Simulation summary

orthorhombic CuPtYLa (Amm2) | DFT (r2SCAN) | density of states within about 0.2 eV of the Fermi energy: 0.730 states/eV per atom | mean Fermi speed: 4.139 10⁵ m/s | unscreened plasma energy averaged over polarisation directions: 4.117 eV | direction-averaged ρλ: 14.16 10⁻¹⁶ Ω m²
tetragonal ordered Rb₀.₅K₁.₅S (P4̄m2) | TPSS | calculated VBM–CBM gap: 2.6 eV
tetragonal ZnMgSrSi₂ (I4̄m2), on the lattice of SrAgZnSi2 | HSE12s | calculated VBM–CBM gap: 0.0 eV
cubic Zn₃Au (Pm3̄m) | hybrid DFT (HSE06) | calculated VBM–CBM gap: 0.0 eV [measured: Zn3Au (primitive cubic, Pm-3n): band gap = 0 eV (a metal, no gap)]
tetragonal dihafnium nitride (Hf₂N) (I4₁/amd) | optPBE-vdW | cell volume per atom: 16 Å^3/atom
LiAuH2 (R-3m), +1.5% uniaxial strain along [0001] | B1WC | calculated VBM–CBM gap: 1.1 eV
face-centered cubic elemental silver, -1.5% biaxial strain in the (111) plane | SCC-DFTB (tight binding) | calculated VBM–CBM gap: 0.0 eV [measured: unstrained Ag (Fm-3m): band gap = 0 eV (a metal, no gap)]
BaCu2InS4 (I222) | WC | density of states within about 0.2 eV of the Fermi energy: 0.412 states/eV per atom